barium lanthanum sulfide (BaLa₂S₄) (Pnma, orthorhombic)
functional: r2SCAN+rVV10 and r2SCAN
electron Frohlich coupling: 1.89
electron polaron binding: 66 meV
electron polaron mass: 0.96 m_e
hole Frohlich coupling: 2.89
hole polaron binding: 102 meV
hole polaron mass: 3.0 m_e